{"formula": "one Ga atom on a free-standing octahedral (1T) ZrS2 monolayer missing one S atom from the upper face and a nearest S atom from the lower face", "case": "at the transition state for passing through", "xc": "r2SCAN+rVV10", "remark": "the spin state depends on the k-mesh", "atomic moment of gallium by Hirshfeld analysis [Bohr magnetons]": 0.35, "N↑ − N↓ [Bohr magnetons]": 3}